| Crystal | Space group | Theory | Density of states N(E) averaged over approximately EF ± 0.2 eV [states/eV per atom] | avg. Fermi velocity vF [10⁵ m/s] | Spin polarization near the Fermi level [%] | Maximum local spin moment [Bohr magnetons] |
|---|---|---|---|---|---|---|
| cubic FeRhCoSi | F4̄3m, No. 216 | r2SCAN+rVV10 | 0.657 | 3.511 | -52.55 | 3.221 |